Simulation summary

- L12 Mn3Ir (space group Pm-3m): r2SCAN meta-GGA magnetization M 0.93 μ_B/atom
- orthorhombic CsGdCdTe₃ (cesium gadolinium cadmium telluride) (space group Cmcm, orthorhombic): r2SCAN+rVV10 magnetization M 0.00 μ_B/atom
- orthorhombic BaMn₂O₃ (barium manganese oxide) (space group Immm, orthorhombic): r2SCAN+U magnetization M 0.00 μ_B/atom
- Li3RuO4 (space group P2/c): r2SCAN meta-GGA magnetization M 0.00 μ_B/atom
- monoclinic Br₃IU (space group C2/m, monoclinic): r2SCAN+rVV10 magnetization M 0.00 μ_B/atom
- LiMnVO4 (space group Cmcm): r2SCAN+U magnetization M 0.00 μ_B/atom
- monoclinic InRuO₄ (indium ruthenium oxide) (space group P2₁/c, monoclinic): r2SCAN meta-GGA magnetization M 0.00 μ_B/atom
- orthorhombic K₂Mn₂O₁₅Si₄Zn₄ (space group Imm2, orthorhombic): r2SCAN+U magnetization M 0.00 μ_B/atom